Simulation summary

SbSeCl (P2_1/m); rVV10; orientationally averaged effective hole mass (harmonic average) 0.852 m₀
MgCd3Te4 (P-43m); PBEsol; orientationally averaged effective hole mass (harmonic average) 0.212 m₀; arithmetic mean of the Voigt and Reuss shear moduli 13.17 GPa; Hill-averaged Young's modulus 35.60 GPa; C11 50.60 GPa; C12 34.70 GPa; C44 18.46 GPa
Sr5SnSe6 (C2/m); LDA (remark: doubtful); orientationally averaged effective hole mass (harmonic average) 2.110 m₀
Na2Li2Ta3NbTe8 (Cm); r2SCAN; orientationally averaged effective hole mass (harmonic average) 0.832 m₀; excess enthalpy over a mechanical mixture of P-3m1 NaLiNb2Te4 and P-3m1 NaLiTa2Te4 -0.659 meV per atom
Rb2Cd2SSe2 (C2/m); OFR2 (remark: doubtful); orientationally averaged effective hole mass (harmonic average) 0.738 m₀
Ba2SrCaS4 (P2/m); PBEsol; orientationally averaged effective hole mass (harmonic average) 0.548 m₀; arithmetic mean of the Voigt and Reuss shear moduli 30.04 GPa; Hill-averaged Young's modulus 75.29 GPa; maximum zone-centre phonon frequency ω_max of the modelled cell 247.2 cm⁻¹; polycrystalline Poisson's ratio ν (Hill average) 0.253; longitudinal acoustic velocity (polycrystalline average) 4.805 km s⁻¹
Ba2CaB2Se6 (C2/m); PBEsol (remark: doubtful); orientationally averaged effective hole mass (harmonic average) 0.521 m₀
K2RbTlCd2Si2S8 (P222); r2SCAN; orientationally averaged effective hole mass (harmonic average) 1.818 m₀